V_O defect in a stack of m-HfO<sub>2</sub>(010) sandwiched between TiN(001) electrodes, with added O at an areal density of 3.7 nm⁻², 2.0 angstrom from the electrode's outer atomic plane at interface no. 2, bonding partners 2 Hf and 1 Ti, 9.4×10¹³ per square centimetre by r2SCAN (remark: one site in one model; the defect moves or rebonds away from this site; includes another atom's leaving its site) → number of electrons transferred from the defect to the electrode (Bader) 1.11, closest Ti···Hf contact across the vacant site 3.31 Å